Calculated properties

At the rSCAN level, Tl3BiCl6 [Fm-3m] shows a mean electron effective mass of 0.69 m_e.
At the GGA-PBE level, PtPdMn2 [P4mm] (remark: not the ground state; doubtful) shows a mean distance to the nearest neighbour of 2.609 Å and a lattice constant c of 7.071 Å.
According to revPBE, Ru₃Ni₃P₄ [No. 25] has a net magnetic moment of 0.02 μB/atom.
At the GGA-PBEsol level, Pd₂CdAl₃ [No. 42] shows a formation energy of -0.46 eV/atom.
At the rev-vdW-DF2 level, SrSn₃O₄ [No. 8] shows a formation energy of -1.69 eV/atom.
According to r2SCAN+D3(BJ), GeC [P3m1] has a lowest optical phonon at the zone centre (negative if imaginary) of 59.33 cm⁻¹, a mean electronic relative permittivity of 7.531, a long-wavelength refractive index (mean over directions) of 2.744 and a birefringence (extraordinary less ordinary index) of 0.036.
At the GGA-PBEsol level, ordered Hf₀.₇₅Ti₀.₂₅O₂ [No. 38] (remark: doubtful) shows a mean electron effective mass of 1.42 m_e.
At the GGA-PBEsol level, Fe [No. 225] (remark: doubtful) shows an elastic constant C44 of 262.3 GPa, a Poisson's ratio (Hill average) of 0.257, a longitudinal speed of sound in a polycrystal of 7.770 km/s, a transverse speed of sound in a polycrystal of 4.444 km/s and an elastic Debye temperature of 685.8 K. In experiments on Fe (Im-3m), the Poisson's ratio is 0.29 (Armco iron), the longitudinal speed of sound is 5900 m/s (298 K) and the transverse speed of sound is 3200 m/s. In experiments on Fe (phase not stated), the Debye temperature is 453 K (32 to 95 K, calorimetric, heat capacity Debye fit).
At the GGA-PBE level, LaBiFe₂O₆ [No. 146] (+2% biaxial strain in the (0001) plane, other dimensions held) shows a mean distance to the nearest neighbour of 2.063 Å, a shortest distance from Fe to its first shell of neighbours of 1.949 Å and a longest distance from Fe to its first shell of neighbours of 2.212 Å.
At the PET-OMat-S (machine-learned potential) level, Heusler TiCo₂Sn shows a shear modulus (Hill average) of 90.30 GPa, a Young's modulus (Hill average) of 227.2 GPa, an elastic constant C11 of 260.2 GPa, an elastic constant C12 of 104.3 GPa, an elastic constant C44 of 99.62 GPa and a Poisson's ratio (Hill average) of 0.258.
At the PBE+U level, Ba₂SrV₂O₇ [No. 139] shows a volume of 14.1 Å³/atom.
At the r2SCAN+D3(BJ) level, Li₄Ga₄SSe₇ [No. 156] shows a density of states within about 0.4 eV of the Fermi level of 0.110 states/eV per atom.